Mg$_2$Hg$_3$S$_2$Te$_3$ in #44, under 6 GPa pressure; GAM; density of states within about 0.2 eV of the Fermi level: 0.295 states/eV per atom
V6NO in R-3, on the lattice of Ti6NO; r²SCAN; density of states within about 0.2 eV of the Fermi level: 1.116 states/eV per atom
Ta$_4$Pd$_3$Pt in #42; MACE-MPA-0 (machine-learned potential) (remark: without LO-TO splitting); top optical phonon: 171 cm-1
SnS$_2$ in #166, under 2 GPa pressure; TASK; mean electron mass: 0.46 m_e